First-principles data

Q: What does r2SCAN give for orthorhombic TaCoSi (tantalum cobalt silicide) (space group Pnma)?
A: The Co quadrupolar coupling constant C_Q (absolute value) is 24.0 MHz, the highest NQR transition frequency for Co is 5.12 MHz, the electric field gradient V_zz at Si is 1.28 ×10²¹ V/m² and the quadrupole asymmetry parameter for silicon is 0.59.

Q: What does r2SCAN give for NaPdZr2F11 (space group C2/m)?
A: The Zr quadrupolar coupling constant C_Q (absolute value) is 31.5 MHz and the highest NQR transition frequency for Zr is 8.75 MHz.